Simulation summary

diamond cubic Si (Fd-3m), interstitial Na, charge +1, no free-carrier scattering / HSE06 (partly with r2SCAN force constants) + T-matrix and Boltzmann transport (remark: the same calculation in r2SCAN missed its lab check on dopants that give free carriers) / lattice thermal conductivity at 300 K (1e17 defects/cm³): 174 W/(m K) / lattice thermal conductivity at 300 K (1e18 defects/cm³): 173 W/(m K) / lattice thermal conductivity at 300 K (1e19 defects/cm³): 163 W/(m K) / lattice thermal conductivity at 300 K (1e20 defects/cm³): 120 W/(m K) / lattice thermal conductivity at 300 K (1e21 defects/cm³): 60.5 W/(m K)
GaN, point defect Cl_N, N_defect = 1e20 cm^-3, charge state +2, free-carrier scattering omitted / HSE06 (partly with r2SCAN force constants) + T-matrix and Boltzmann transport (remark: the same calculation in r2SCAN missed its lab check on dopants that give free carriers; the defect's scattering is probably a little low) / lattice thermal conductivity at 300 K (perpendicular to c): 125 W/(m K) / lattice thermal conductivity at 300 K (along c): 119 W/(m K)
3C-SiC (F-43m), Li on C's site, charge +3, Li relaxed off the site, like an interstitial beside a vacancy, no free-carrier scattering / r2SCAN + T-matrix and Boltzmann transport (remark: this method missed its lab check on dopants that give free carriers; the defect's scattering is probably a little low; may not be converged in the phonon mesh; rough, as it's largely extrapolated to long waves) / lattice thermal conductivity at 300 K (1e21 defects/cm³): 93.5 W/(m K)
α-Al2O3 (R-3c), point defect Ni_Al, q = +1, defect density 1×10²⁰ cm⁻³, without phonon-carrier scattering, orientational average / r2SCAN + T-matrix and Boltzmann transport (remark: this method missed its lab check on dopants that give free carriers; the defect's scattering is probably a little low) / lattice thermal conductivity at 300 K (free paths limited by boundaries to 20 nm): 12.3 W/(m K) / lattice thermal conductivity at 300 K (free paths limited by boundaries to 100 nm): 20.4 W/(m K) / lattice thermal conductivity at 300 K (free paths limited by boundaries to 1000 nm): 30.2 W/(m K)
rutile SnO2 (P42/mnm), Sb on Sn's site, charge +1, no free-carrier scattering, 1e20 defects/cm³, averaged over directions / r2SCAN + T-matrix and Boltzmann transport (remark: this method missed its lab check on dopants that give free carriers; the defect's scattering is probably a little low) / lattice thermal conductivity at 300 K (free paths limited by boundaries to 20 nm): 11.7 W/(m K) / lattice thermal conductivity at 300 K (free paths limited by boundaries to 100 nm): 22.8 W/(m K) / lattice thermal conductivity at 300 K (free paths limited by boundaries to 1000 nm): 36.2 W/(m K)
GaP, point defect Sn_P, N_defect = 1e20 cm^-3, charge state -1, free-carrier scattering omitted / PBEsol (partly with r2SCAN force constants) + T-matrix and Boltzmann transport (remark: the same calculation in r2SCAN missed its lab check on dopants that give free carriers) / lattice thermal conductivity at 300 K (with only the defect's mass change): 44.2 W/(m K)
C (Fd-3m), interstitial Li, charge +1, no free-carrier scattering / HSE06 (partly with r2SCAN force constants) + T-matrix and Boltzmann transport (remark: the same calculation in r2SCAN missed its lab check on dopants that give free carriers; from a small supercell, whose images affect the defect strongly) / lattice thermal conductivity at 300 K (1e17 defects/cm³): 2610 W/(m K) / lattice thermal conductivity at 300 K (1e18 defects/cm³): 2580 W/(m K) / lattice thermal conductivity at 300 K (1e19 defects/cm³): 2320 W/(m K) / lattice thermal conductivity at 300 K (1e20 defects/cm³): 1520 W/(m K) / lattice thermal conductivity at 300 K (1e21 defects/cm³): 778 W/(m K)
cubic BP, point defect C_i, defect charge +1, spin moment 1 μB, 1×10²⁰ defects per cm³, phonon-electron scattering not included / HSE06 (partly with r2SCAN force constants) + T-matrix and Boltzmann transport (remark: the same calculation in r2SCAN missed its lab check on dopants that give free carriers; leaves out scattering by the defect's spin or reorientation; from a small supercell, whose images affect the defect strongly) / lattice thermal conductivity at 300 K (with only the defect's force-constant change, as if it had no mass): 217 W/(m K)
beta-Ga2O3, point defect Ge_Ga, orientational average, q = +1 defects at 1x10^20 cm^-3 on fourfold (tetrahedral) Ga sites, ignoring scattering from mobile carriers / r2SCAN + T-matrix and Boltzmann transport (remark: this method missed its lab check on dopants that give free carriers; the defect's scattering is probably a little low) / lattice thermal conductivity at 300 K (free paths limited by boundaries to 20 nm): 5.95 W/(m K) / lattice thermal conductivity at 300 K (free paths limited by boundaries to 100 nm): 9.82 W/(m K) / lattice thermal conductivity at 300 K (free paths limited by boundaries to 1000 nm): 15.0 W/(m K)
rutile GeO2, O vacancy, q = +2, defect density 1×10²⁰ cm⁻³, without phonon-carrier scattering, orientational average / r2SCAN + T-matrix and Boltzmann transport (remark: this method missed its lab check on dopants that give free carriers; the defect's scattering is probably a little low; a lower structure may have been missed; this charge state may not be the stable one) / lattice thermal conductivity at 300 K (free paths limited by boundaries to 20 nm): 13.2 W/(m K) / lattice thermal conductivity at 300 K (free paths limited by boundaries to 100 nm): 22.4 W/(m K) / lattice thermal conductivity at 300 K (free paths limited by boundaries to 1000 nm): 33.6 W/(m K)
AlN, point defect W_Al, q = +1, S = 2/2, n_def = 1×10²⁰ cm⁻³, without phonon–carrier scattering, orientational average / r2SCAN + T-matrix and Boltzmann transport (remark: this method missed its lab check on dopants that give free carriers; leaves out scattering by the defect's spin or reorientation) / lattice thermal conductivity at 300 K (with only the defect's mass change): 122 W/(m K)
GaAs, point defect P_Ga, defect charge +1, spin moment 1 μB, 1×10²⁰ defects per cm³, phonon-electron scattering not included / HSE06 (partly with r2SCAN force constants) + T-matrix and Boltzmann transport (remark: the same calculation in r2SCAN missed its lab check on dopants that give free carriers; the defect's scattering is probably a little low; leaves out scattering by the defect's spin or reorientation; from a small supercell, whose images affect the defect strongly) / lattice thermal conductivity at 300 K (free paths limited by boundaries to 20 nm): 5.29 W/(m K) / lattice thermal conductivity at 300 K (free paths limited by boundaries to 100 nm): 9.15 W/(m K) / lattice thermal conductivity at 300 K (free paths limited by boundaries to 1000 nm): 12.8 W/(m K)